First-principles data

[r²SCAN + dilute-defect thermodynamics] AlNi (Pm-3m), added Al atom, Ni-site kick-out, with the displaced Ni kept in the cell (remark: not checked against measurements; a host atom left its site as it relaxed; may not be converged with the cell's size; may depend on the cell's size): effective energy of formation of the defect at low temperature, stoichiometric crystal = 5.87 eV
[RPBE + dilute-defect thermodynamics] Ni3Si (Pm-3m), added Si atom, Ni-site kick-out, with the displaced Ni kept in the cell (remark: not checked against measurements; may not be converged with the cell's size): effective energy of formation of the defect at low temperature, stoichiometric crystal = 3.87 eV